First-principles data

Compound; System; Functional; Remark; Lower end of the estimated range of log10 of the TiN(100) versus Al₂O₃ uptake-rate ratio at 250 °C; Upper-bound log10 uptake-rate ratio TiN(100)/Al₂O₃ at 250 °C
clean TiN(100) vs. a-Al₂O₃ with 7.2 OH/nm²; "initial uptake of MoOCl4 after the inhibitor acetic acid (100 Pa; a full layer wherever it stays), precursor partial pressure 10 Pa"; transition-state theory on r²SCAN+rVV10 (no better than guessing on published processes); "this method missed its lab check on sticking probabilities; first steps on ideal surfaces, not a film's selectivity; one patch of a glass that a learned potential made; the limits are for a further step that takes 1 s or no time; the slab has a lower form; this approach missed its lab check on selectivity; uptake on TiN(100) is rough"; 15.8; 21.4